Simulation summary

DFT-PBEsol predicts that Co2S3 (R-3c, rhombohedral) (at the lattice parameters of Mn2S3) has a theoretical energy gap of 0.0 eV.
WC gives AlHgSSb (R3m, rhombohedral) a theoretical energy gap of 0.0 eV.